First-principles data

mBEEF gives monoclinic ZrHfCu4Se6 in Pm (remark: doubtful: it includes the strain energy of another functional's geometry) an alloy formation enthalpy from the P21/m parent compounds Cu2HfSe3 and Cu2ZrSe3 of 0.198 meV per atom.